Simulation summary

PtNiGeSi in P21/m, neutral Ge-on-Pt antisite, 32-atom cell, from the pure elements / AM05 (remark: doubtful: it includes the strain energy of another functional's geometry) / formation energy: 2.37 eV
WMoO<sub>2</sub>S<sub>2</sub> in P-6m2, neutral vacancy on the tungsten sublattice (V<sub>W</sub>), relative to the pure elements, supercell of 24 atoms / vdW-DF-C09 (remark: doubtful: it includes the strain energy of another functional's geometry) / formation energy: 5.66 eV
PtAsF in P3m1, 2D form, 2-layer / rev-vdW-DF2 / mean distance to the nearest neighbour: 2.359 Å / height between the outermost atoms: 7.557 Å / mean spacing of the layers: 4.997 Å
Hf<sub>2</sub>TiSe<sub>6</sub> in C2/m / r²SCAN+D3(BJ) / density of states within about 0.4 eV of the Fermi level: 0.124 states/eV per atom
Si5GeP6, sheet / DFT-PBE / formation energy: -0.14 eV per atom
HfTiZr<sub>2</sub>O<sub>8</sub> in C222 / DFT-PBEsol (remark: doubtful: it includes the strain energy of another functional's geometry) / energy of mixing from HfZrO4 and TiZrO4 in the I-4m2 structure: 3.625 meV/atom
ZrNbC<sub>2</sub> in R-3m, (11-20) slab, t<sub>film</sub> = 6.4 Å / DFT-PBEsol / mean distance to the nearest neighbour: 2.112 Å / distance between the film's outermost nuclei: 4.717 Å / shortest distance between two atoms: 2.042 Å
AlInO<sub>3</sub> in P6<sub>3</sub>/mmc, (10-10) slab, t<sub>film</sub> = 11.4 Å / DFT-r2SCAN / surface energy: 1.17 J/m²